Simulation summary

Task: estimate the r2SCAN result for HfSn3O8 (C222) ((001)-plane biaxial strain: -0.75%).
Answer: volume per atom 13.7 Å3/atom

Task: estimate the SevenNet-0 (machine-learned potential) result for Ga4Al2P3Sb3 (P-4m2) (+1.2% uniaxial strain along [110]).
Answer: volume per atom 24.9 Å3/atom